formula & case & method & remark & Bader charge on the attacked Na atom [e] & Bader charge on the leaving O atom [e] \\
\hline
amorphous phase of Na$_2$Si$_2$O$_5$ & reaction Na-O + H2 → Na-H + H-O of one molecule with one Na-O bond, at one 2.34 Å bond picked for a low transition state and for a low product, with the attacked Na bonded to 4 O, and the leaving O to 1 Si and 3 Na at angles of 101°, 104° and 135° to the bond, before the molecule comes & r²SCAN+rVV10 & a learned potential made the glass & 0.89 & -1.63 \\